When Pd2MnSn (Fm-3m) is calculated with r2SCAN, the rigidity modulus is 36 GPa and the Young's modulus of elasticity is 99 GPa. We ran r²SCAN+U on V6O13 (Cm) and found that its D$_{calc}$ is 3.92 g/cm3, its E$_{hull}$ (compound itself excluded from the hull) is -3 meV/atom and its N(E$_F$) is 0.06 per eV per atom. Experiment gives V6O13 (monoclinic, C2/m) a density of 3.9 g/cm³. We ran r2SCAN on V6CoIr (Pm-3) and found that its E$_{form}$ is -0.3 eV atom⁻¹. When a (01$\bar{1}$1)-oriented Ga$_2$GeSb$_2$Si surface (P3m1) is calculated with RPBE (remark: relaxed again to a volume 8% larger than its try's), the O adsorption energy (RPBE) is -0.46 eV, the DFT-RPBE CO adsorption energy is -0.56 eV and the ΔE(*O) − ΔE(*CO) (GGA-RPBE) is 0.10 eV. We ran r2SCAN on Ni$_3$Sc$_2$Ti (Immm) and found that its E$_{form}$ is -0.5 eV atom⁻¹. When NiRhSb$_6$ (C2/m) (slab: large) is calculated with r2SCAN, the r2SCAN-calculated hydrogen adsorption energy ΔE_H is -0.13 eV. We ran HSE06 on zinc-blende MgS and found that its theoretical direct band gap is 4.57 eV. We ran r2SCAN on GeN$_4$Ti$_5$ (P6$_3$/mmc) and found that its E$_{form}$ is -1.7 eV atom⁻¹. When a (101)-oriented HfMoSi surface (Pnma) is calculated with r2SCAN (remark: on (101), with the saddle 0.69 eV below the gas), the activation barrier E$_a$ for dissociative adsorption of NH$_3$(g) calculated with the r2SCAN functional is 0.00 eV. We ran r2SCAN on Ti5Rh (P4/mmm) and found that its largest atomic magnetic moment is 0.96 μ_B, its volume magnetization μ$_{0M}$ is 0.00 T, its abs(P(E$_F$)) is 0.00 % and its FM stabilisation energy against the most favourable competing order is -60 meV per magnetic atom. When β-BiCsS$_2$ is calculated with r²SCAN+rVV10, the D$_{calc}$ is 5.07 g/cm3, the E$_{hull}$ (compound itself excluded from the hull) is 30 meV/atom and the cohesion energy is 3.27 eV atom⁻¹. When the (101) surface of C2H4O2SeS (Pc) is calculated with r²SCAN+rVV10, the surface energy γ is 0.2 J/m².